DFT results

DFT-r2SCAN gives a (100) slab of Ga2AlN3 [Imm2, No. 44] (terminated by Ga2AlN3 over Ga2AlN3) an outward shift δz of outer N atoms with respect to mid-slab of 0.01 Å, an outward shift δz of outer Ga atoms with respect to mid-slab of -0.19 Å and an outward shift δz of outer Al atoms with respect to mid-slab of -0.21 Å.
DFT-r2SCAN gives the (010) surface of ScRuGe2 [Pbam] (ending in half a plane of Ru over 2 Sc) an outward shift δz of outer Ru atoms with respect to mid-slab of -0.17 Å.
DFT-r2SCAN predicts that a (10-10) slab of GdZnGa [P63/mmc, No. 194] (terminated by a half-occupied layer of Gd over ZnGa) has an outward shift δz of outer Gd atoms with respect to mid-slab of -0.21 Å.
DFT-r2SCAN gives the (10-11) surface of delta′-NbN [P63/mmc] (ending in half a plane of N over Nb) an outward shift δz of outer N atoms with respect to mid-slab of -0.23 Å.
DFT-r2SCAN gives a (111) slab of VZn3 [P4/mmm, No. 123] (terminated by VZn3 over VZn3) an outward shift δz of outer Zn atoms with respect to mid-slab of 0.08 Å and an outward shift δz of outer V atoms with respect to mid-slab of -0.08 Å.
DFT-r2SCAN predicts that the (100) surface of Ag5SiO4 [Pnnm] (ending in 2 Ag over Ag2O) has an outward shift δz of outer Ag atoms with respect to mid-slab of -0.41 Å.
DFT-r2SCAN gives a (111) slab of CeRu2B2 [Fddd, No. 70] (terminated by Ce over B) an outward shift δz of outer Ce atoms with respect to mid-slab of -0.07 Å.
DFT-r2SCAN predicts that a (010) slab of K3Ta2AsS11 [Cc, No. 9] (terminated by S over 2 K) has an outward shift δz of outer S atoms with respect to mid-slab of 0.09 Å.
DFT-r2SCAN predicts that the (01-12) surface of Rb2PbCr2O8 [R-3m] (ending in O over Rb) has an outward shift δz of outer O atoms with respect to mid-slab of 0.05 Å.
DFT-r2SCAN gives a (010) slab of metavariscite AlPO4·2H2O (terminated by H over O and OH) an outward shift δz of outer H atoms with respect to mid-slab of 0.15 Å.
DFT-r2SCAN gives a (01-12) slab of Chevrel phase HoMo6Se8 (terminated by Se over Se and Mo) an outward shift δz of outer Se atoms with respect to mid-slab of 0.14 Å.
r2SCAN+rVV10 gives the (100) surface of AmSb [Fm-3m] (ending in AmSb over AmSb) an outward shift δz of outer Am atoms with respect to mid-slab of -0.04 Å and an outward shift δz of outer Sb atoms with respect to mid-slab of 0.06 Å.
DFT-r2SCAN predicts that the (100) surface of CuHg2BS4 [I-4] (ending in S over S) has an outward shift δz of outer S atoms with respect to mid-slab of 0.85 Å.
r2SCAN+rVV10 predicts that a (100) slab of TlSnPS4 [Pna21, No. 33] (terminated by S over S and Tl) has an outward shift δz of outer S atoms with respect to mid-slab of -0.35 Å.
DFT-r2SCAN gives a (10-10) slab of Mo9Se11 [P63/m, No. 176] (terminated by Se over 2 Se) an outward shift δz of outer Se atoms with respect to mid-slab of -0.05 Å.
DFT-r2SCAN predicts that a (101) slab of Ti5RhSb2 [I4/mcm, No. 140] (terminated by Ti over Sb) has an outward shift δz of outer Ti atoms with respect to mid-slab of -0.39 Å.
DFT-r2SCAN predicts that a (010) slab of Rb3NpO4(OH)2·H2O [P21/c, No. 14] (terminated by OH over RbH) has an outward shift δz of outer H atoms with respect to mid-slab of 0.22 Å and an outward shift δz of outer O atoms with respect to mid-slab of -0.24 Å.
DFT-r2SCAN gives a (001) slab of Ta5NbC6 [C2/m, No. 12] (terminated by a half-occupied layer of Ta2Nb over 3 C) an outward shift δz of outer Ta atoms with respect to mid-slab of -0.30 Å and an outward shift δz of outer Nb atoms with respect to mid-slab of -0.29 Å.
DFT-r2SCAN gives the (10-11) surface of SrHg3 [P63/mmc] (ending in Hg over Sr) an outward shift δz of outer Hg atoms with respect to mid-slab of -0.13 Å.
DFT-r2SCAN gives the (100) surface of Gd2GeO5 [P21/c] (ending in 2 O over Gd) an outward shift δz of outer O atoms with respect to mid-slab of -0.03 Å.
DFT-r2SCAN gives a (010) slab of MgNb3O8 [Cm, No. 8] (terminated by a half-occupied layer of MgNb3O8 over MgNb3O8) an outward shift δz of outer Mg atoms with respect to mid-slab of -0.10 Å.
DFT-r2SCAN predicts that a (101) slab of Sc2BC2 [I4/mmm, No. 139] (terminated by Sc over C) has an outward shift δz of outer Sc atoms with respect to mid-slab of -0.18 Å.
DFT-r2SCAN predicts that a (101) slab of Y2FeGa8 [P4/mmm, No. 123] (terminated by a half-occupied layer of Ga over Ga and Y) has an outward shift δz of outer Ga atoms with respect to mid-slab of -0.17 Å.
r2SCAN+rVV10 predicts that a (010) slab of C6H10Cu2N20 [P21/c, No. 14] (terminated by H over NH2) has an outward shift δz of outer H atoms with respect to mid-slab of -0.72 Å.